Calculated properties

Mg2 Sr1 Y1 [P4/mmm] by HSE06 (remark: doubtful: it includes the strain energy of another functional's geometry) → formation enthalpy -0.06 eV/atom
LaPt4Zn [Cmmm] by SCAN+rVV10 → formation enthalpy -0.96 eV/atom
B4 Mg1 Sc1 [Pmmm], (1,1) superlattice by HSE06 (remark: doubtful: it includes the strain energy of another functional's geometry) → formation enthalpy -0.53 eV/atom
Mn1 Rh4 [I4/m] by rMS-RPBEl (remark: not the ground state) → formation enthalpy -0.14 eV/atom
Ca1 Ra1 Se2 [R3̄m] by PBEsol → formation enthalpy -1.93 eV/atom
Ag3 Cs3 Sb2 [R3̄m] by LDA (remark: doubtful: it includes the strain energy of another functional's geometry) → formation enthalpy -0.31 eV/atom
CuInSnTe4 [I-4] by HSE06 → formation enthalpy -0.32 eV/atom
Sn3Pb3C4Ge2 [Cm] by r²SCAN+SOC → formation enthalpy 0.89 eV/atom
Ca2ZnO3 [Cmc21] by rev-vdW-DF2 (remark: doubtful: it includes the strain energy of another functional's geometry) → formation enthalpy -2.59 eV/atom
As1 La1 Mn1 O6 [P312] by r²SCAN+rVV10 → formation enthalpy -2.44 eV/atom
Hf2 S2 Se4 Sn1 [P3m1] by rVV10 → formation enthalpy -1.05 eV/atom
In5 Mg1 Ni4 Sn2 [P4̄2m] by PET-OMat-S (machine-learned potential) → formation enthalpy -0.16 eV/atom
strontium triarsenide [C2/m] by SevenNet-l3i5 (machine-learned potential) → formation enthalpy -0.59 eV/atom
Au4 Ge2 Zn1 [P4/mmm] by vdW-DF3-opt2 (remark: doubtful: it includes the strain energy of another functional's geometry) → formation enthalpy 0.02 eV/atom
Au4 In1 Sn1 [Cmmm] by HSE06 → formation enthalpy -0.12 eV/atom
La1 Mg1 N1 S1 [R3m] by r2SCAN → formation enthalpy -1.61 eV/atom
Ce1 Mg1 Sn1 [I4/mmm] by SevenNet-l3i5 (machine-learned potential) → formation enthalpy -0.43 eV/atom
Hf2TiNi [P4mm] by mBEEF → formation enthalpy -0.21 eV/atom
C3 Ti1 W2 [Cm] by PET-OMat-S (machine-learned potential) → formation enthalpy -0.21 eV/atom
Mg3Zn2Te5 [I-4m2] by r²SCAN+D3(BJ) → formation enthalpy -0.82 eV/atom
ZrCr2SiC4 [P3m1] by r2SCAN → formation enthalpy 0.20 eV/atom
Zn4SnSiO8 [F-43m] by r2SCAN → formation enthalpy -1.86 eV/atom
ordered HfTa₀.₅Nb₁.₅N₃ [R32] by HSE06 (remark: doubtful: it includes the strain energy of another functional's geometry) → formation enthalpy -1.37 eV/atom
BaAuAl6 [P4/mmm] by SOGGA → formation enthalpy -0.28 eV/atom
CdB2TiO6 [R-3] by PBEsol → formation enthalpy -2.44 eV/atom
Pd3 Pt1 S8 [P3̄m1] by LDA (remark: doubtful: it includes the strain energy of another functional's geometry) → formation enthalpy -0.42 eV/atom
At2 Br3 Cl3 Fr3 I1 [Cm] by r2SCAN → formation enthalpy -1.35 eV/atom
C5 Mo2 W2 Zr1 [P3m1] by OFR2 → formation enthalpy -0.22 eV/atom
Ba3 F3 N1 [P2₁/m] by HSE06 → formation enthalpy -2.72 eV/atom
Li1 P1 Rh1 Sc1 [F4̄3m] by HSE06 → formation enthalpy -1.03 eV/atom
ordered Mg₀.₅Cd₀.₂₅Zn₀.₂₅Te₀.₇₅Se₀.₂₅ [Pmm2] by HSE06 → formation enthalpy -0.87 eV/atom
Sn2PdTeS4Se [P1] by r²SCAN+D3(BJ) → formation enthalpy -0.43 eV/atom